DFT results

Formula & Space group & Theory & Volume-normalised absorption cross-section of a small spherical particle in water over 400–700 nm [μm²/μm³] & Volume-normalised absorption cross-section of a small spherical particle in water over 700–1350 nm [μm²/μm³] \\
\hline
Mg14AlSb & P-6m2 & r2SCAN & 6.3 & 1.7 \\
BaPd2Cu3 & P6/mmm & r2SCAN & 19 & 6.8 \\
Sc3Cu2Al7 & R-3m & r2SCAN & 12 & 3.9 \\
ScGa & P4/mmm & r2SCAN & 13 & 6.5 \\
Sn2TaNbSe4 & P-6m2 & r2SCAN & 17 & 6.9 \\
MnRhSn & P63/mmc & r2SCAN & 19 & 8.1 \\
La3Ni2Ge3 & Cmcm & r2SCAN & 15 & 6.2 \\
IrZn2 & Pnma & r2SCAN & 15 & 6.8 \\
NdNi2Sb2 & P4/nmm & r2SCAN & 17 & 6.5 \\
Ir2In2Ga & Ibam & r2SCAN & 17 & 7.2 \\
TbFe4Al9Si6 & P42/nmc & r2SCAN & 7.5 & 2.6 \\
Nb4ZnC2S & P-6m2 & r2SCAN & 15 & 4.2 \\